crystal; case; functional; remark; σ_surf along the 5.03 Å cell vector (tension-positive convention) [N/m]; τ_⊥ (surface stress normal to the 5.03 Å cell edge, tension positive) [N/m]; magnitude of the surface shear stress along the 5.03 Å cell edge [N/m]
freestanding ZrO2 membrane with (011) faces and 7 cation layers, derived from the centrosymmetric Pbcn polymorph; orientation given in the axes of a 5.0 × 5.6 × 5.2 Å cell, both faces clean; r2SCAN+rVV10; "not checked against measurements; the Pbcn crystal isn't quite a minimum; it may have no barrier to the lower form; only metastable"; -1.23; -1.33; 0.01